DFT results

formula	case	method	remark	lower estimate of log10 of the relative uptake rate, Mo(110) vs. AlN, at T = 250 °C	upper limit of the log10 uptake-rate ratio Mo(110)/AlN at 250 °C
bare Mo(110) versus AlN(0001), with NH₂ on three in four of the top Al atoms and NH₃ on the rest	initial uptake of MoCl5 after the inhibitor butylphosphonic acid (100 Pa; a full layer wherever it stays), precursor at 10 Pa	transition-state theory on optB88-vdW//r²SCAN+rVV10 (no better than guessing on published processes)	r2SCAN+rVV10 missed its lab check on sticking probabilities; first steps on ideal surfaces, not a film's selectivity; the limits are for a further step that takes 1 s or no time; this approach missed its lab check on selectivity	-36.0	2.9